Within DFT-r2SCAN, the (100) surface of Ag2Sn (I4/mmm) (9.1 Å film) is found to have a density of states within about 0.2 eV of the Fermi level of 0.304 states/eV per atom.
The (110) surface of TiCu8 (I4/mmm) (10.9 Å film) was studied in HSEsol, where its density of states within about 0.2 eV of the Fermi level equals 0.506 states/eV per atom.
Within DFT (LDA), the (001) surface of Y3AlSe2 (Immm) (19.0 Å film) is found to have a density of states within about 0.2 eV of the Fermi level of 0.302 states/eV per atom.
Within DFT-HSE06, a (001) slab of Co₄InS₈ (F4̄3m) (film 14.4 angstroms in thickness) is found to have a density of states within about 0.2 eV of the Fermi level of 0.331 states/eV per atom.
A (111) slab of β-cobalt (film 8.0 angstroms in thickness) was studied in DFT-PBEsol, where its density of states within about 0.2 eV of the Fermi level equals 0.786 states/eV per atom, its spin polarisation near the Fermi level equals -61.75 %, its largest spin moment on one atom equals 1.710 μB and its orbital moment of the most magnetic element equals 0.072 μB.
Within DFT-PBEsol, HfPd₅In₄ (P4/mmm) is found to have a density of states within about 0.2 eV of the Fermi level of 0.361 states/eV per atom.
A (11-20) film of Ti2O3 (about 8 Å thick, with Se for the outermost O) was studied in DFT-r2SCAN, where its density of states within about 0.2 eV of the Fermi level equals 0.509 states/eV per atom.
Within r²SCAN+rVV10, a (010) slab of Nb₃B₄ (Immm) (film 4.9 angstroms in thickness) is found to have a density of states within about 0.2 eV of the Fermi level of 0.652 states/eV per atom.